Computed values

Q: What does r2SCAN+rVV10 with HSE06 band edges give for the spinel ZnCr2O4 (110)/cubic InP (110) interface?
A: The valence offset (film less substrate) is -0.954 eV and the conduction offset (film less substrate) is 1.92 eV.

Q: What does r2SCAN+rVV10 with HSE06 band edges give for the cubic AlSb (110)/chalcopyrite AgAlTe2 (110) interface?
A: The valence offset (film less substrate) is 0.490 eV and the conduction offset (film less substrate) is 0.0821 eV.

Q: What does r2SCAN+rVV10 with HSE06 band edges give for Pnna SnWO4(010) on P63/mmc Al5C3N(0001)?
A: The valence offset (film less substrate) is -0.687 eV and the conduction offset (film less substrate) is -1.21 eV.

Task: estimate the r2SCAN+rVV10 with HSE06 band edges result for I41/amd TaBO4(110) on Pm-3m SrTiO3(100).
Answer: valence offset (film less substrate) -0.769 eV and conduction offset (film less substrate) 1.19 eV

Task: estimate the r2SCAN+rVV10 with HSE06 band edges result for F-43m BeSe(110) on Fd-3m ZnRh2O4(110).
Answer: valence offset (film less substrate) 0.799 eV and conduction offset (film less substrate) 1.20 eV

Q: What does r2SCAN+rVV10 with HSE06 band edges give for the orthorhombic CaSO4 (001)/cubic Si (111) interface?
A: The valence offset (film less substrate) is -4.50 eV and the conduction offset (film less substrate) is 2.60 eV.

Q: What does r2SCAN+rVV10 with HSE06 band edges give for the cubic GaAs (100)/cubic RuS2 (100) interface?
A: The valence offset (film less substrate) is 1.00 eV and the conduction offset (film less substrate) is 0.560 eV.

Q: What does r2SCAN+rVV10 with HSE06 band edges give for the cubic NaBr (100)/orthorhombic Sb2S3 (100) interface?
A: The valence offset (film less substrate) is -1.10 eV and the conduction offset (film less substrate) is 2.46 eV.

Task: estimate the r2SCAN+rVV10 with HSE06 band edges result for the B1 LiF (100)/tetragonal AgAuF4 (100) interface.
Answer: valence offset (film less substrate) -1.94 eV and conduction offset (film less substrate) 7.61 eV

Q: What does r2SCAN+rVV10 with HSE06 band edges give for the orthorhombic PbCl2 (101)/rhombohedral RbYS2 (10-14) interface?
A: The valence offset (film less substrate) is -1.47 eV and the conduction offset (film less substrate) is -0.433 eV.

Task: estimate the r2SCAN+rVV10 with HSE06 band edges result for Fm-3m BaO(100) on I4/mmm Bi2O2Se(112).
Answer: valence offset (film less substrate) -0.858 eV and conduction offset (film less substrate) 1.42 eV

Q: What does r2SCAN+rVV10 with HSE06 band edges give for Fm-3m LiBr(100) on R-3m Ba2NF(10-14)?
A: The valence offset (film less substrate) is -2.38 eV and the conduction offset (film less substrate) is 1.92 eV.

Q: What does r2SCAN+rVV10 with HSE06 band edges give for the cubic RbF (100)/tetragonal BaSrTi2O6 (110) [perovskite (100)] interface?
A: The valence offset (film less substrate) is -2.63 eV and the conduction offset (film less substrate) is 1.80 eV.

Q: What does r2SCAN+rVV10 with HSE06 band edges give for the cubic NaF (100)/cubic Li2S (110) interface?
A: The valence offset (film less substrate) is -4.00 eV and the conduction offset (film less substrate) is 0.510 eV.

Task: estimate the r2SCAN+rVV10 with HSE06 band edges result for the cubic NaF (100)/monoclinic LuNbO4 (010) interface.
Answer: valence offset (film less substrate) -2.22 eV and conduction offset (film less substrate) 1.41 eV

Task: estimate the r2SCAN+rVV10 with HSE06 band edges result for the orthorhombic BaCl2 (100)/cubic PbSe (100) interface.
Answer: valence offset (film less substrate) -3.46 eV and conduction offset (film less substrate) 2.48 eV